Calculated properties

## substitutional Ga on the As site near the interface of In<sub>0.5</sub>Ga<sub>0.5</sub>As grown pseudomorphically on InP(001), 3.8 angstroms inside the In<sub>0.5</sub>Ga<sub>0.5</sub>As from interface 1, at a site with 2 Ga and 2 In bonds
TASK results
remark: one site in one model; one charge is only metastable; the same calculation in HSE06 missed its lab check
E(+2/+1) − E<sub>V</sub>, with E<sub>V</sub> of In<sub>0.5</sub>Ga<sub>0.5</sub>As: -0.44 eV
E(+1/0) − E<sub>V</sub>, with E<sub>V</sub> of In<sub>0.5</sub>Ga<sub>0.5</sub>As: -0.19 eV

## CuAl<sub>2</sub> (space group #140), unsupported Ø 1.35 nm nanowire with [110] axial orientation, made, 84 atoms per unit cell, composition Al<sub>56</sub>Cu<sub>28</sub>, T = 300 K, transport along the wire axis
PBEsol on rescaled r2SCAN geometries results
remark: not checked against measurements
ballistic quantum conductance at ΔE<sub>F</sub> = -0.2 eV: 7.85 G₀
ballistic quantum conductance at ΔE<sub>F</sub> = +0.1 eV: 8.28 G₀
ballistic quantum conductance at ΔE<sub>F</sub> = +0.2 eV: 6.01 G₀

## reaction Mo(CH2CHCH2)Cp(CO)2* → Mo(CH2CCH2)Cp(CO)2* + H* on Mo(321) precovered with 10.8 H per nm², slab cell with a surface area of 1.67 nm²
harmonic transition-state theory on optB88-vdW//rev-vdW-DF2 results
remark: the same calculation in rev-vdW-DF2 missed its lab check on clean surfaces' barriers; the barrier may be too low, as DFT didn't follow the whole path; may be too fast, as any rise to the separated fragments isn't counted
base-10 logarithm of the reaction probability per incident gas molecule at 300 °C, if not blocked by the layer: 0.0

## a shorted capacitor of polar (Pca21) Hf0.5Zr0.5O2 (001) between W(110) electrodes, 8 cation planes thick, ordered alloy, bcc W strained to fit the film, abrupt single-domain model, polarization counted from cubic fluorite, with Ta in place of the metal of the electrode's first plane at its top interface, polarized toward the top interface
RPBE on r2SCAN+rVV10 geometries results
remark: the same calculation in HSE06 missed its lab check
φ<sub>Bn</sub> at the interface where P points from the electrode into the film: 1.34 eV
electron Schottky barrier height with polarization pointing toward the interface: 1.26 eV
p-type SBH (polarization away from the interface): 2.81 eV
hole barrier height for polarization directed toward the interface: 2.89 eV

## Hf(NEtMe)4 adsorbed on bare β-Si3N4(0001), 0.67 intact molecules per nm²
r2SCAN+rVV10 results
remark: partly dissociated, with a bond stretched by over 18%; the surface is metastable, as it has a lower form
surface preparation energy (distortion to the adsorption geometry): 3.24 eV
molecular deformation energy on adsorption: 6.15 eV
interaction energy between the distorted adsorbate and distorted surface: -17.48 eV
nonlocal dispersion contribution to the adsorption energy: -1.35 eV

## MoP (space group #187), cadmium substituting for molybdenum, element-rich limits at μ<sub>i</sub> = μ<sub>i</sub>(pure element) or where a vacancy formation energy reaches zero, other compounds neglected
r2SCAN results
remark: not checked against measurements
defect formation energy of dissolved Cd, Mo-rich chemical potentials, bulk Cd reference: 3.70 eV
defect formation energy of dissolved Cd, P-rich chemical potentials, bulk Cd reference: 2.28 eV

## wurtzite AlN, molybdenum substituting for aluminum, spin magnetic moments of 2 and 1 μB in charge states +1 and 0, respectively
HSE06 results
remark: the spin is unsure; such values missed their lab check
energy released on relaxing charge state +1 from the equilibrium geometry of charge state 0 to its own: 0.75 eV
Huang–Rhys factor S for relaxation in charge state +1 from the geometry of charge state 0: 17
accepting-mode phonon energy ħΩ for charge state +1, along the +1/0 configuration coordinate: 36 meV
energy released on relaxing charge state 0 from the equilibrium geometry of charge state +1 to its own: 0.74 eV
Huang–Rhys factor S for relaxation in charge state 0 from the geometry of charge state +1: 17
accepting-mode phonon energy ħΩ for charge state 0, along the +1/0 configuration coordinate: 37 meV

## amorphous SiO<sub>2</sub> surface with 4.1 OH groups per nm², band of the bend of OH bonded to Hf and Si (mixed with the Si-O stretch of OH bonded to Si; one mode per cell) at the reacting site before the step O-H* + O-Hf(OMe)3* → (O)2Hf(OMe)2* + MeOH (earlier: Hf(OMe)4 monomer binds at O-H and loses OMe as MeOH), 1.5 nm² per periodic cell
PBEsol results
remark: such values missed their lab check in r2SCAN+rVV10; one small patch, and a learned potential made the glass
ω<sub>harm</sub>: 884 1/cm

## Ti replacing Al at the coincident-site interface formed by Al-terminated θ-CuAl<sub>2</sub>(001) and O-terminated α-quartz SiO<sub>2</sub>(0001), area per solute 1.08 nm², supercell with 3:5 surface cells, rotation angle 15°, in-plane strains in SiO<sub>2</sub> of 3.5% and -0.4%
RPBE results
remark: not checked against measurements; an idealized interface, with no sites tried inside the SiO2; the partner has distorted
min E<sub>seg</sub> vs. substitutional solute in bulk CuAl<sub>2</sub> (E<sub>seg</sub> < 0: segregation favored): -0.20 eV

## SrO-ended tetragonal SrTiO<sub>3</sub>(001) after HF adsorption at 2.5 per nm² on the bare surface, removal of one surface atom as SrF2(g), 1.21 nm² slab cell
HSE06//r2SCAN+rVV10 results
remark: not checked against measurements; an upper bound
lowest removal energy found among the sites, with any ligands supplied by the surface: 4.01 eV

## θ-Al2O3 (space group C2/m), vacancy of O next to a vacancy of O, charge +1, spin 1/2, on the O site with 3 Al at a mean 1.83 Å and the O site with 3 Al at a mean 1.79 Å, about C1 symmetry, nucleus: Al with 2 O at 1.78 to 1.81 Å, with the most spin
DD-PBE0 on HSE06 geometries results
remark: this charge is never the stable one; the sign means little, as η is near 1
²⁷Al nuclear quadrupole coupling constant (NQCC): 16.3 MHz

## clean Co(0001), N atom (in C6H14N; bonded to 2 C, and to 2 Co of the surface) of the adsorbed product of the step SiH3(NiPr2) → SiH3* + NiPr2*, adsorption density 1.19 nm⁻²
RPBE ΔSCF on r2SCAN+rVV10 geometries results
remark: not checked against measurements; the product may have lower forms
ΔBE(N 1s) vs. N bonded to 2 C and Si in SiH<sub>3</sub>(NiPr<sub>2</sub>)(g) (adsorbate-free surface work function added): -1.12 eV

## Ru<sub>2</sub>Al<sub>3</sub> (space group #139), freestanding 1.09-nm-thick (110)-oriented thin film, 5-layer slab at 300 K, current in the [1-1-1] direction
r2SCAN results
remark: not checked against measurements
ballistic conductance per unit width at E − E<sub>F</sub> = -0.2 eV: 4.13 G₀/nm
ballistic conductance per unit width at E − E<sub>F</sub> = -0.1 eV: 4.64 G₀/nm
ballistic conductance per unit width at E − E<sub>F</sub> = +0.1 eV: 5.18 G₀/nm
ballistic conductance per unit width at E − E<sub>F</sub> = +0.2 eV: 5.39 G₀/nm

## Zr_Ti-doped TiO<sub>2</sub> anatase (I41/amd) at 6.25% Ti-site occupancy (1.8×10^21 cm^-3), neutral dopants in a periodic supercell, undoped r2SCAN lattice parameters, without SOC
LAK on r2SCAN geometries results
remark: not checked against measurements
number of itinerant carriers in the host bands per dopant: 0.00

## NiSi (space group #62), O<sub>i</sub> diffusion
RPBE on rescaled r2SCAN geometries results
remark: not checked against measurements
E<sub>m</sub> along [010] (no ZPE): 0.45 eV
activation energy for migration parallel to [010] including r2SCAN zero-point energy: 0.42 eV

## orthorhombic SrBi<sub>2</sub>Ta<sub>2</sub>O<sub>9</sub> (space group #36), manganese substituting for bismuth
HSE06 results
minimum Mn–O interatomic distance in charge state 0: 1.87 Å
displacement of Mn from the lattice site in charge state 0: 1.26 Å
minimum Mn–O interatomic distance in charge state -1: 2.08 Å
displacement of Mn from the lattice site in charge state -1: 0.31 Å

## AlN (wurtzite), Ca content 16.7% and Hf content 16.7% of cation sites, uniform switching path through layered-hexagonal, (0001) film, ε<sub>biax</sub> = 0%, one quasirandom Al<sub>32</sub>Ca<sub>8</sub>Hf<sub>8</sub>N<sub>48</sub> cell
r2SCAN results
remark: the same calculation in r2SCAN+rVV10 missed its lab check; real films switch at far lower fields
ideal coercive field from the steepest point of the switching energy profile, forward: 28.1 MV/cm
backward intrinsic coercive field (maximum-slope estimate from the switching path): 28.2 MV/cm

## ZrO<sub>2</sub> (polar orthorhombic, No. 29) doped with Zn and Mo on 6.25% and 6.25% of the cation sites respectively, stress-free, Zr<sub>28</sub>Zn<sub>2</sub>Mo<sub>2</sub>O<sub>64</sub> SQS supercell, one configuration
LDA results
remark: not checked against measurements
a-axis lattice constant: 5.202 Å
b-axis lattice constant: 4.992 Å
c: 5.018 Å

## H_i near the a-ZrO<sub>2</sub>/a-Al<sub>2</sub>O<sub>3</sub> interface, d = 1.4 Å from interface 2 into a-Al<sub>2</sub>O<sub>3</sub>, bonding: 1 O (q = +1), 1 Zr (q = -1)
HISS results
remark: one site in one model; includes a wider rearrangement of the stack; its depth differs with its charge; the same calculation in HSE06 missed its lab check
trap energy E<sub>T</sub> − E<sub>V</sub> for the +1/-1 transition, with respect to the a-ZrO<sub>2</sub> valence band: 4.69 eV

## freestanding 1T-ZrSe<sub>2</sub> monolayer with one Pt adatom
HSE06 results
remark: such sites, shapes and spins missed their lab check
d<sub>NN</sub>(Pt–Se), q = +2: 2.41 Å
elevation of the platinum atom above the sheet's outer plane of atoms with charge +2: 0.37 Å
Pt Bader charge, charge state +2: -0.36 e
N_↑ − N_↓ (q = 0): 0.0 Bohr magnetons
d<sub>NN</sub>(Pt–Se), q = 0: 2.44 Å
elevation of the platinum atom above the sheet's outer plane of atoms with charge 0: 0.39 Å

## bond-breaking step CH<sub>3</sub>OH* → CH<sub>3</sub>O* + hydrogen adatom on iridium (211) with a preadsorbed CO density of 9.1 nm⁻², slab cell with a surface area of 1.09 nm²
RPBE//rev-vdW-DF2 results
remark: any barrier to entering the layer is left out
E<sub>TS</sub> relative to the gas-phase reactant: 1.45 eV

## monoclinic ZrO<sub>2</sub> (space group #14), tellurium substituting for oxygen, charge -1, spin 1/2, on the O site with 3 Zr at a mean 2.09 Å, about C1 symmetry, nucleus: O with 4 Zr at 2.14 to 2.23 Å, 2.14 Å from the atom with the most spin
r2SCAN on HSE06 geometries results
remark: in a test radical the isotropic part was over 25% off the all-electron value
isotropic part of the ¹⁷O hyperfine tensor: -0.97 MHz
¹⁷O dipolar hyperfine coupling T (A∥ = a<sub>iso</sub> + 2T): -2.92 MHz

## diffusion of subsurface O toward the Pd(111) surface, O overlayer of areal density 5.0 nm⁻² (3 atoms per cell), most weakly held atom rising from its optimal site 2.15 to 4.3 Å beneath the surface to its optimal site no more than 2.15 Å beneath it, remainder left adsorbed
RPBE + harmonic transition-state theory on rescaled rev-vdW-DF2 geometries and vibrations results
remark: not checked against measurements
rate constant at 200 °C expressed as log₁₀(k/s⁻¹): 3.9
rate constant at 300 °C expressed as log₁₀(k/s⁻¹): 5.5
rate constant at 400 °C expressed as log₁₀(k/s⁻¹): 6.6

## gas-phase reaction Rh(iPr-amd)(CO)2 + NH3 → Rh(NH2)(CO)2 + HiPr-amd, iPr-amd: N,N'-diisopropylacetamidinato
transition-state theory on CCSD(T)//PBE0-D3(BJ) results
remark: not checked against measurements; the saddle lies below the separated products; the barrier from the reactants' complex may be much higher
log10 k<sub>eff</sub> (s⁻¹) per molecule at 100 Pa co-reactant pressure and 400 °C: -2.0